Computed values

We ran LAK on r²SCAN geometries on MgZnO₂(Pmc21):H_O 3.12%, 1.3×10²¹ cm⁻³ (ordered alloy, periodic array of neutral dopants, site beside 2 Mg and 2 Zn, at the undoped r2SCAN lattice, site symmetry m, no spin-orbit coupling) (remark: not checked against measurements; another form is close in energy, and other methods may prefer it) and found that its host-core-aligned shift of the valence band maximum (VBM) with doping is -0.053 eV, its valence-band-edge spectral weight after doping is 87 %, its hydrogen character of the valence band edge is 0.0 %, its doping-induced conduction band edge shift (aligned at the host cores) is 0.179 eV, its band-unfolding weight of the CBM state is 95 % and its H character at the bottom of the conduction band is 2.7 %.
When hafnium-doped c-SrTiO₃ (Pm-3m) (Hf on 6.25% of Ti sites, 1.0×10²¹ Hf atoms per cm³) (neutral dopants in a periodic supercell, undoped r2SCAN lattice parameters, without SOC) is calculated with HSE06 on r²SCAN geometries (remark: not checked against measurements; forms that distort the whole host were lower), the host-core-aligned shift of the valence band maximum (VBM) with doping is -0.024 eV, the valence-band-edge spectral weight after doping is 100 %, the hafnium character of the valence band edge is 0.0 %, the doping-induced conduction band edge shift (aligned at the host cores) is 0.046 eV, the band-unfolding weight of the CBM state is 88 % and the Hf character at the bottom of the conduction band is 0.7 %.
We ran LAK on r²SCAN geometries on cadmium-doped GaAlAs₂ (P-4m2) containing 3.4×10²⁰ cm⁻³ of substitutional Cd_Al (3.12% of that sublattice) (periodically doped ordered alloy, neutral impurities, r2SCAN cell parameters from before doping, excluding SOC) (remark: not checked against measurements) and found that its host-core-aligned shift of the valence band maximum (VBM) with doping is 0.108 eV, its valence-band-edge spectral weight after doping is 80 %, its cadmium character of the valence band edge is 4.2 %, its doping-induced conduction band edge shift (aligned at the host cores) is 0.018 eV, its band-unfolding weight of the CBM state is 99 % and its Cd character at the bottom of the conduction band is 0.1 %.
We ran r²SCAN on r²SCAN+rVV10 geometries on P-substituted γ-InSe (R3m, 6.25% P on the Se site, 1.1×10²¹ cm⁻³) (bulk layered crystal, periodic neutral dopants, site beside 3 In (lower half of its layer, along z), undoped r2SCAN+rVV10 lattice, site symmetry 3m, no SOC) (remark: not checked against measurements; another form is close in energy, and other methods may prefer it) and found that its host-core-aligned shift of the valence band maximum (VBM) with doping is 0.217 eV, its valence-band-edge spectral weight after doping is 93 %, its phosphorus character of the valence band edge is 9.5 %, its doping-induced conduction band edge shift (aligned at the host cores) is 0.099 eV, its band-unfolding weight of the CBM state is 96 % and its P character at the bottom of the conduction band is 1.5 %.
When fluorine-doped c-SrTiO₃ (Pm-3m) (F on 4.17% of O sites, 2.1×10²¹ F atoms per cm³) (neutral dopants in a periodic supercell, undoped r2SCAN lattice parameters, without SOC) is calculated with HSE06 on r²SCAN geometries (remark: not checked against measurements; forms that distort the whole host were lower), the host-core-aligned shift of the valence band maximum (VBM) with doping is -0.085 eV, the valence-band-edge spectral weight after doping is 84 %, the fluorine character of the valence band edge is 0.1 %, the doping-induced conduction band edge shift (aligned at the host cores) is 0.072 eV, the band-unfolding weight of the CBM state is 95 % and the F character at the bottom of the conduction band is 0.0 %.
We ran TASK on r²SCAN geometries on bismuth-doped Si₃Ge (P-4m2) containing 1.9×10²⁰ cm⁻³ of substitutional Bi_Si (0.521% of that sublattice) (ordered alloy, periodic neutral dopants, site beside 2 Si and 2 Ge, undoped r2SCAN lattice, site symmetry mm2, no SOC) (remark: not checked against measurements; another form is close in energy, and other methods may prefer it) and found that its host-core-aligned shift of the valence band maximum (VBM) with doping is -0.008 eV, its valence-band-edge spectral weight after doping is 99 %, its bismuth character of the valence band edge is 0.5 %, its doping-induced conduction band edge shift (aligned at the host cores) is -0.026 eV, its band-unfolding weight of the CBM state is 100 % and its Bi character at the bottom of the conduction band is 0.6 %.
When SnO2 (P42/mnm) with Se on 1.04% of the O sites (5.7×10²⁰ cm⁻³) (periodic array of neutral dopants, at the undoped r2SCAN lattice, site symmetry m, no spin-orbit coupling) is calculated with TASK on r²SCAN geometries (remark: not checked against measurements; another form is close in energy, and other methods may prefer it), the host-core-aligned shift of the valence band maximum (VBM) with doping is -0.037 eV, the valence-band-edge spectral weight after doping is 92 %, the selenium character of the valence band edge is 0.8 %, the doping-induced conduction band edge shift (aligned at the host cores) is 0.051 eV, the band-unfolding weight of the CBM state is 98 % and the Se character at the bottom of the conduction band is 0.9 %.
When Sc-doped InAs (F-43m, 5.6×10²⁰ cm⁻³, 3.12% of In sites substituted) (periodically repeated neutral impurity, at the pure host's r2SCAN+rVV10 lattice constants, SOC not included) is calculated with TASK on r²SCAN geometries (remark: not checked against measurements), the host-core-aligned shift of the valence band maximum (VBM) with doping is -0.073 eV, the valence-band-edge spectral weight after doping is 95 %, the scandium character of the valence band edge is 2.6 %, the doping-induced conduction band edge shift (aligned at the host cores) is 0.104 eV, the band-unfolding weight of the CBM state is 95 % and the Sc character at the bottom of the conduction band is 0.4 %.